1. single Rh adatom at a type-A step edge (square microfacet) of Cu(111): RPBE (remark: the same calculation in r2SCAN+rVV10 missed its lab check on metal adatoms; the adatom is metastable, as it's lower once it enters or rearranges the surface) E$_{ads}$(step foot) relative to the gas-phase atom (negative = exothermic) -4.054 eV
2. lone Ir adatom at a step of Rh(100) whose edge runs along a close-packed row: r2SCAN+rVV10 (remark: this method missed its lab check on metal adatoms; the program warned about an electronic state; the slab's magnetism may be an artefact) E$_{ads}$(step foot) relative to the gas-phase atom (negative = exothermic) -6.701 eV